Calculations on Be2SnGeAs4 (space group I-4) with r²SCAN (remark: without LO-TO splitting) yield a maximum zone-center phonon frequency (no LO-TO splitting) of 540 cm-1.

Calculations on LaNiN₂ (lanthanum nickel nitride) (space group P4/mmm) with DFT-LDA yield a mean density of states in a window of roughly ±0.4 eV centred on E_F of 0.894 states/eV per atom.

Calculations on the Pd-Au-In compound PdAuIn₂ (space group P3̄m1) (-3% biaxial strain parallel to (0001)) with r²SCAN yield a lattice strain Δd/d_0 of the (0001) planes of 3.929 %.

With r²SCAN, we obtain for Al₃NPAs (space group Imm2) a computed band gap of 0.87 eV.

Calculations on the Nb-Ni-Al compound NbNi₂Al (space group P4/mmm) with AM05 yield a computed band gap of 0.00 eV. When NbNi2Al (Heusler, Fm-3m) is measured, the band gap is 0 eV (a metal, no gap).

With r²SCAN, we obtain for the Ni-Sn compound Ni₈Sn (space group I4/mmm) (+1.5% biaxial strain parallel to (001)) a mean density of states in a window of roughly ±0.2 eV centred on E_F of 1.107 states/eV per atom, a degree of spin polarisation around E_F of -65.77 %, a maximum spin magnetic moment on a single atom of 0.650 μB, an E(ε) − E(0) of 3.770 meV/atom and an average in-plane stress (tensile positive) of 3.321 GPa.

Calculations on SrPbCdO₂Br₂ (space group Cm) with GGA-PBEsol (remark: without LO-TO splitting) yield a maximum zone-center phonon frequency (no LO-TO splitting) of 514 cm-1.

With vdW-DF3-opt1, we obtain for Sc₂AsPS₈ (space group P1) a volume of 21.7 A^3/atom.

With GGA-PBEsol, we obtain for K₃SbSe₃ (space group R3m) (at the lattice parameters of K₃SbTe₃) a static dielectric constant ε_0 of 11.7.

With r²SCAN, we obtain for FePt2Ni (space group P4/mmm) (-2.25% uniaxial strain along [001]) an average transverse strain of 0.828 %.

Calculations on GaAl2As2Sb (space group I-4m2) (at 3 GPa) with r²SCAN yield a relative volume change of -4.026 %.

Calculations on LaMnAs (lanthanum manganese arsenide) (space group P4/nmm) with r²SCAN+D3(BJ) yield a computed band gap of 0.00 eV.